DFT results

We ran r2SCAN+rVV10 on the reaction AsH3(g) → AsH2* + H* (dissociative adsorption; AsH2 goes to the Ga atom and H to the P atom) at two bonded surface atoms (bare Ga and bare P) on clean GaAs(110) (1.35 nm² cell) and found that its As-Ga bond length of the newly formed bond in the product is 2.54 Å and its H-P bond length of the newly formed bond in the product is 1.42 Å.